First-principles data

- hydroxylated monoclinic ZrO2(-111), with 4.5 bridging OH per nm², etch step *Zr + *OH + HI(g) → *Zr-I + H2O(g) (HI turning OH into H2O), 1.33 nm² cell: r2SCAN+rVV10 Zr-I distance in the product between the atoms that were meant to bond 3.61 Å